Computed values

ordered Mg₀.₅Hg₀.₅SnP₂ (space group I4̄), Mg on the Sn site (Mg_Sn), Wyckoff 2d, x = 0, y = 0.5, z = 0.75 by r²SCAN+rVV10 with HSE06 band edges (remark: further charges may be stable) → unpaired electrons (charge -1) 1, unpaired electrons (charge -2) 0.00
NbTa₃Ti (510) (space group C2/m), NbTa3Ti termination above NbTa3Ti by r2SCAN → surface energy 2.4 J/m²